With DD-r2SCAN, we obtain for an Y-site vacancy in cubic Y2O3 (Ia-3) (on Y bonded to 6 O at 2.28 Å on average, magnetization 0 μB per cell at charge -1 and 1 μB per cell at charge -2, not the lowest-energy form at charge -1) (remark: one charge is never the lowest (negative U); a lower electronic state was found; one charge would lose its carrier to a band; such values missed their lab check) a vertical photoluminescence energy for electron capture at charge -1 of 5.73 eV.
With DD-r2SCAN, we obtain for interstitial O paired with interstitial O in beta-Si3N4 (P63/m) (net spin moment: 0 μB for charge 0, 1 μB for charge -1, metastable defect configuration for charge -1) (remark: a lower electronic state was found; such values missed their lab check) a vertical photoluminescence energy for electron capture at charge 0 of 3.00 eV, a vertical photoionization energy for electron emission from charge state -1 of 5.80 eV, a vertical emission energy for radiative hole capture at charge state -1 of 1.15 eV and a vertical optical transition energy for hole ionization at q = 0 of 3.96 eV.
With DD-r2SCAN, we obtain for a substitutional Sn atom paired with interstitial H in diamond (C) (N↑ − N↓ equivalent to 1 μB at q = 0 and 0 μB at q = -1) (remark: the pair isn't bound at some charges; such values missed their lab check) a vertical photoluminescence energy for electron capture at charge 0 of 1.25 eV, a vertical photoionization energy for electron emission from charge state -1 of 1.91 eV, a vertical emission energy for radiative hole capture at charge state -1 of 3.68 eV and a vertical optical transition energy for hole ionization at q = 0 of 4.33 eV.
With DD-r2SCAN, we obtain for interstitial C in monoclinic ZrO2 (P21/c) (net spin 1 μB at charge +1 and 0 μB at charge 0) (remark: one charge is never the lowest (negative U); the host also self-traps holes; such values missed their lab check) a vertical emission energy for radiative hole capture at charge state 0 of 2.64 eV and a vertical optical transition energy for hole ionization at q = +1 of 5.49 eV.
With DD-r2SCAN, we obtain for a Ti-site vacancy in rutile TiO2 (N↑ − N↓ equivalent to 2 μB at q = 0 and 1 μB at q = -1) (remark: one charge is never the lowest (negative U); depends on the cell's size; such values missed their lab check) a vertical photoluminescence energy for electron capture at charge 0 of 0.41 eV.
Calculations on Ta at the Hf position in ordered Hf0.5Zr0.5O2 (Pc) (N↑ − N↓ equivalent to 1 μB at q = 0 and 2 μB at q = -1) with DD-r2SCAN (remark: such values missed their lab check) yield a vertical photoluminescence energy for electron capture at charge 0 of 0.12 eV and a vertical photoionization energy for electron emission from charge state -1 of 1.81 eV.
Calculations on Ge on Si's site next to N on Si's site in diamond cubic Si (Fd-3m) (net spin 0 μB at charge +1 and 1 μB at charge 0) with DFT-HSE06 (remark: such energies were too low in their lab check) yield a vertical photoluminescence energy for electron capture at charge +1 of 0.39 eV, a vertical photoionization energy for electron emission from charge state 0 of 1.07 eV, a vertical emission energy for radiative hole capture at charge state 0 of 0.07 eV and a vertical optical transition energy for hole ionization at q = +1 of 0.75 eV.
With DD-r2SCAN, we obtain for N on O's site in alpha-Al2O3 (R-3c) (net spin 0 μB at charge +3 and 1 μB at charge +2) (remark: it has rearranged away from the named sites; a lower electronic state was found; such values missed their lab check) a vertical photoluminescence energy for electron capture at charge +3 of 2.71 eV and a vertical optical transition energy for hole ionization at q = +3 of 7.44 eV.
Calculations on As on Al's site in wurtzite AlN (P63mc) (net spin 1 μB at charge +1 and 0 μB at charge 0) with DFT-r2SCAN (remark: one charge is never the lowest (negative U); such energies were too low in their lab check) yield a vertical photoluminescence energy for electron capture at charge +1 of 1.18 eV, a vertical photoionization energy for electron emission from charge state 0 of 3.84 eV, a vertical emission energy for radiative hole capture at charge state 0 of 1.06 eV and a vertical optical transition energy for hole ionization at q = +1 of 3.73 eV.
With DD-r2SCAN, we obtain for C at the O position paired with interstitial K in low quartz (SiO2) (N↑ − N↓ equivalent to 0 μB at q = +3 and 1 μB at q = +2) (remark: it has rearranged away from the named sites; the same atoms are lower as another defect; the pair isn't bound at some charges; an unsure charge correction; such values missed their lab check) a vertical photoluminescence energy for electron capture at charge +3 of 5.90 eV, a vertical photoionization energy for electron emission from charge state +2 of 10.56 eV and a vertical optical transition energy for hole ionization at q = +3 of 4.68 eV.
Calculations on Ag at the Zn position paired with a Zn-site vacancy in wurtzite ZnO (N↑ − N↓ equivalent to 1 μB at q = 0 and 0 μB at q = -1) with DFT-HSE06 (remark: a lower electronic state was found; such energies were too low in their lab check) yield a vertical photoluminescence energy for electron capture at charge 0 of 0.93 eV, a vertical photoionization energy for electron emission from charge state -1 of 2.45 eV, a vertical emission energy for radiative hole capture at charge state -1 of 0.10 eV and a vertical optical transition energy for hole ionization at q = 0 of 1.61 eV.
Calculations on C on N's site in h-BN (P63/mmc) (net spin 0 μB at charge +1 and 1 μB at charge 0) with DD-r2SCAN (remark: such values missed their lab check) yield a vertical photoluminescence energy for electron capture at charge +1 of 6.05 eV, a vertical photoionization energy for electron emission from charge state 0 of 6.59 eV, a vertical emission energy for radiative hole capture at charge state 0 of 0.15 eV and a vertical optical transition energy for hole ionization at q = +1 of 0.68 eV.
Calculations on Ta at the In position in zincblende InP (F-43m) (N↑ − N↓ equivalent to 1 μB at q = +1 and 2 μB at q = 0) with HISS (remark: such values missed their lab check) yield a vertical photoluminescence energy for electron capture at charge +1 of 0.55 eV, a vertical photoionization energy for electron emission from charge state 0 of 0.84 eV, a vertical emission energy for radiative hole capture at charge state 0 of 0.89 eV and a vertical optical transition energy for hole ionization at q = +1 of 1.18 eV.
With DFT-HSE06, we obtain for interstitial Mo in zincblende GaAs (F-43m) (N↑ − N↓ equivalent to 2 μB at q = +2 and 1 μB at q = +1) (remark: such energies were too low in their lab check) a vertical photoluminescence energy for electron capture at charge +2 of 0.82 eV, a vertical photoionization energy for electron emission from charge state +1 of 1.13 eV, a vertical emission energy for radiative hole capture at charge state +1 of 0.22 eV and a vertical optical transition energy for hole ionization at q = +2 of 0.53 eV.
With HISS, we obtain for interstitial H in rocksalt MgO (N↑ − N↓ equivalent to 1 μB at q = 0 and 0 μB at q = -1) (remark: one charge is never the lowest (negative U); such values missed their lab check) a vertical photoluminescence energy for electron capture at charge 0 of 0.76 eV, a vertical photoionization energy for electron emission from charge state -1 of 5.11 eV, a vertical emission energy for radiative hole capture at charge state -1 of 2.70 eV and a vertical optical transition energy for hole ionization at q = 0 of 7.05 eV.
With DFT-HSE06, we obtain for Zn at the Ge position in rutile GeO2 (P42/mnm) (net spin moment: 2 μB for charge 0, 1 μB for charge -1, metastable defect configuration for charge 0) (remark: such energies were too low in their lab check) a vertical photoluminescence energy for electron capture at charge 0 of 2.55 eV and a vertical optical transition energy for hole ionization at q = 0 of 1.22 eV.
With DFT-r2SCAN, we obtain for Sb on Hf's site in HfSiO4 (I41/amd) (net spin 0 μB at charge +1 and 1 μB at charge 0) (remark: one charge is never the lowest (negative U); such energies were too low in their lab check) a vertical photoluminescence energy for electron capture at charge +1 of 2.20 eV, a vertical photoionization energy for electron emission from charge state 0 of 4.68 eV, a vertical emission energy for radiative hole capture at charge state 0 of 1.31 eV and a vertical optical transition energy for hole ionization at q = +1 of 3.80 eV.
With HISS, we obtain for Ir at the In position in bixbyite In2O3 (Ia-3) (at the In site with 6 O neighbors (average distance 2.18 Å), spin moment 2 μB in the +2 charge state and 1 μB in the +1 charge state) (remark: the host also self-traps holes; such values missed their lab check) a vertical emission energy for radiative hole capture at charge state +1 of 0.62 eV and a vertical optical transition energy for hole ionization at q = +2 of 2.38 eV.
Calculations on a Ge vacancy paired with interstitial Li in α-Ge (N↑ − N↓ equivalent to 1 μB at q = -2 and 0 μB at q = -3) with HISS (remark: such values missed their lab check) yield a vertical photoluminescence energy for electron capture at charge -2 of 0.08 eV and a vertical optical transition energy for hole ionization at q = -2 of 0.98 eV.
Calculations on Hf at the La position in hexagonal La2O3 (P-3m1) (net spin moment: 1 μB for charge 0, 0 μB for charge -1, metastable defect configuration for charge 0) with DFT-HSE06 (remark: one charge is never the lowest (negative U); the host also self-traps holes; such energies were too low in their lab check) yield a vertical emission energy for radiative hole capture at charge state -1 of 3.98 eV.
With HISS, we obtain for Sb at the Si position paired with a Si-site vacancy in zincblende Si0.5Ge0.5 (ordered alloy, total magnetic moment 0 μB for q = +1 and 1 μB for q = 0) (remark: the same atoms are lower as another defect; a lower electronic state was found; the spin is unsure; such values missed their lab check) a vertical photoluminescence energy for electron capture at charge +1 of 0.82 eV, a vertical photoionization energy for electron emission from charge state 0 of 1.10 eV, a vertical emission energy for radiative hole capture at charge state 0 of 0.25 eV and a vertical optical transition energy for hole ionization at q = +1 of 0.53 eV.
With DFT-r2SCAN, we obtain for Fe at the Al position in rhombohedral LaAlO3 (N↑ − N↓ equivalent to 4 μB at q = +1 and 5 μB at q = 0) (remark: such energies were too low in their lab check) a vertical photoluminescence energy for electron capture at charge +1 of 2.32 eV and a vertical optical transition energy for hole ionization at q = +1 of 2.07 eV.
With DFT-HSE06, we obtain for a vacancy of O next to a vacancy of O in monoclinic HfO2 (P21/c) (on the O site with 4 Hf neighbours at a mean 2.20 Å and the O site with 4 Hf neighbours at a mean 2.20 Å, net spin 0 μB at charge 0 and 1 μB at charge -1, in a metastable form at charge 0) (remark: such energies were too low in their lab check) a vertical photoluminescence energy for electron capture at charge 0 of 0.15 eV and a vertical photoionization energy for electron emission from charge state -1 of 1.56 eV.
Calculations on Sr at the Ga position in β-Ga2O3 (on Ga bonded to 6 O at 2.00 Å on average, magnetization 2 μB per cell at charge +1 and 1 μB per cell at charge 0, not the lowest-energy form at charge 0) with DFT-r2SCAN (remark: the same atoms are lower as another defect; one charge would lose its carrier to a band; such energies were too low in their lab check) yield a vertical photoluminescence energy for electron capture at charge +1 of 2.29 eV.